Calculated properties

[DFT (r2SCAN)] FeOSe (P21/c, #14): Pugh ratio (K/G) = 2.13, longitudinal sound velocity vL = 5.06 km/s, transverse sound velocity = 2.72 km/s, average sound velocity = 3.03 km/s, Debye temperature = 373 K, lower limit of lattice thermal conductivity = 0.99 W/(m K)
[DFT (r2SCAN)] In2Ni4Sr3 (C2/m, #12): nearest-neighbour Ni–In distance = 2.56 Å, NN Ni–Ni separation = 2.58 Å, nearest-neighbour Sr–Ni distance = 2.97 Å
[r2SCAN+rVV10] Br6GeZn2 (C2/c, #15): formation energy from the elements = -0.82 eV/atom
[r2SCAN+rVV10 shifted to the HSE06 gap] C10H14MnO9 (P-1): index of refraction at 589 nm for light polarized 51° from the c-axis = 1.51, index of refraction at 589 nm for light polarized 39° from the c-axis = 1.76, n (λ = 589 nm, E at 46° to a) = 1.77
[DFT (r2SCAN)] HfMo4 (C2/m, #12): real permittivity ε′ at 633 nm = -3.4, optical dielectric constant (imaginary part, 633 nm) = 28
[DFT (r2SCAN)] YThOsGa (Amm2): 5d-projected electron count per Os site in the occupied bands = 7.0, occupied Os 5d band center relative to the Fermi level = -2.14 eV, 4s-projected electron count per Ga site in the occupied bands = 1.1, occupied Ga 4s band center relative to the Fermi level = -6.61 eV, 4p-projected electron count per Ga site in the occupied bands = 2.2, occupied Ga 4p band center relative to the Fermi level = -2.18 eV
[r2SCAN+rVV10] BrCa2P (R-3m, #166): ΔE(VB1–VB2) = 0.00 eV
[DFT (r2SCAN)] FO4Rb3Te (P-43m, #215): oxygen electric field gradient (EFG) asymmetry parameter = 0.00, magnitude of CQ(O) = 8.88 MHz, frequency of the uppermost O NQR line = 2.66 MHz, principal component of the electric field gradient at the fluorine site = 0.00 ×10²¹ V/m²
[DFT (r2SCAN)] Ca5In2Si2 (Cmce): plasma frequency ωp = 2.13 eV, √⟨v_F²⟩ = 2.82 ×10⁵ m/s, product of electrical resistivity ρ and carrier mean free path λ = 36.8 ×10⁻¹⁶ Ω m², lowest free-carrier plasma energy = 1.43 eV, max. plasma freq. = 2.55 eV, ρ × λ (best axis) = 27.0 ×10⁻¹⁶ Ω m²
[DFT (r2SCAN)] As3Ba2Cu6 (P-62m, #189): DOS at the Fermi level = 0.16 per eV per atom
[r2SCAN+rVV10] AgCd2GaSe4 (I-42m, #121): Pugh ratio (K/G) = 3.64, longitudinal sound velocity vL = 3.71 km/s, transverse sound velocity = 1.67 km/s, average sound velocity = 1.88 km/s, Debye temperature = 188 K, lower limit of lattice thermal conductivity = 0.44 W/(m K)
[DFT (r2SCAN)] Ti10PtSb5 (I422): CIELAB lightness L* = 71, color coordinate a* = 6, b* coordinate in CIELAB colour space = 0.00, CIELAB chroma C* = 6
[r2SCAN+rVV10] Ca5CdSe6 (C2/m, #12): average QTAIM atomic volume of Ca = 13.7 Å3, average QTAIM atomic volume of Cd = 18.4 Å3, average QTAIM atomic volume of Se = 36.1 Å3
[r2SCAN+rVV10] Ce3HfS8Tl3 (R-3m, #166): electron effective mass in the ab plane = 0.58 m_0, c-axis electron effective mass = 3.5 m_0
[r2SCAN+U] Rb2CuFeCl6 (Fm-3m): average volume per atom = 24.0 Å^3/atom
[DFT (r2SCAN)] hcp terbium (P63/mmc, #194): total magnetic moment μ_tot excluding 4f electrons = 0.00 μB per formula unit